HSE06 ΔSCF gives a Hf atom (bonded to 6 O at 1.95 to 2.39 Å and 1 H at 1.97 Å; bonded to the added H; 1.4 Å into the orthorhombic Hf0.5Zr0.5O2 from the interface) at interstitial H (charge -1; 1.1 Å into the orthorhombic Hf0.5Zr0.5O2 from the interface) in a stack of orthorhombic Hf0.5Zr0.5O2(100) on amorphous SiO2 (remark: atoms' shifts narrowly missed their lab check; one small model of the interface; the alloy is an ordered stand-in; the frozen core made Hf's shifts 21% too large in test molecules) a core-level Hf 4f binding-energy shift (relative to the same atom without the defect) of -0.44 eV.
PBEsol ΔSCF on r²SCAN+rVV10 geometries gives a C atom (in CO; bonded to O, and to 2 Si of the surface) of reacted CO (inserted into a surface Si-Si bond) on Si(100)-(2×1), with one F on each dimer atom (coverage 0.85 per nm²) (remark: not checked against measurements; other products may be lower; less sure, as electrons probably drifted into a level that the hole pulls down) a core-level C 1s binding-energy shift (relative to C bonded to O in gaseous CO) of -4.72 eV.